DFT results

According to DFT-LDA, VMn$_7$CN in P4/mmm, tetragonal (remark: doubtful) has a ΔE$_f$ of -0.17 eV per atom.

At the MACE-MPA-0 (machine-learned potential) level, Ti$_2$C in Fd$\bar{3}$m, cubic shows a ΔE$_f$ of -0.68 eV per atom.

According to rSCAN, TiHf$_2$NbO$_8$ in Pmmm, orthorhombic (remark: doubtful: it includes the strain energy of another functional's geometry) has a ΔE$_f$ of -3.47 eV per atom.

At the PW91 level, ordered InP$_{0.5}$As$_{0.5}$ in Cm, monoclinic (remark: doubtful: it includes the strain energy of another functional's geometry) shows a ΔE$_f$ of -0.24 eV per atom.

According to GGA-PBE, Li$_2$NbBiO$_6$ in R$\bar{3}$, rhombohedral (remark: doubtful: it includes the strain energy of another functional's geometry) has a ΔE$_f$ of -1.81 eV per atom.

According to DFT-LDA, NbH in I4/mmm, tetragonal (remark: doubtful: it includes the strain energy of another functional's geometry) has a ΔE$_f$ of -0.34 eV per atom.

At the GGA-PBEsol level, TiSnS$_4$ in Imma, orthorhombic shows a ΔE$_f$ of -0.83 eV per atom.

According to PET-MAD-S 1.6 (machine-learned potential), Mg4TeSSe2 in I-42m has a ΔE$_f$ of -1.41 eV per atom.

At the MACE-MPA-0 (machine-learned potential) level, Li$_2$CN$_2$ in I4/mmm, tetragonal shows a ΔE$_f$ of -0.76 eV per atom.

According to MACE-MPA-0 (machine-learned potential), Tl$_3$Ag in Fm$\bar{3}$m, cubic has a ΔE$_f$ of 0.11 eV per atom.

At the DFT-LDA level, LiPd$_2$Cu in Fm$\bar{3}$m, cubic (remark: doubtful: it includes the strain energy of another functional's geometry) shows a ΔE$_f$ of -0.24 eV per atom.

At the GGA-PBE level, Ga$_5$Al$_3$N$_3$Sb$_4$As in P3m1, trigonal (remark: doubtful: it includes the strain energy of another functional's geometry) shows a ΔE$_f$ of 0.02 eV per atom.

According to LAK, HfGeSi$_2$O$_8$ in Pmmm, orthorhombic (remark: doubtful: it includes the strain energy of another functional's geometry) has a ΔE$_f$ of -2.65 eV per atom.

At the SevenNet-0+D3(BJ) (machine-learned potential) level, a two-dimensional crystal of m-GaTe (thickness 1 layer) shows a ΔE$_f$ of -0.24 eV per atom.

According to DFT-LDA, Zn$_2$NCl in R3m, rhombohedral (remark: doubtful: it includes the strain energy of another functional's geometry) has a ΔE$_f$ of -0.46 eV per atom.

According to r2SCAN meta-GGA, Al$_2$ClF$_5$ in I4/mmm, tetragonal has a ΔE$_f$ of -3.40 eV per atom.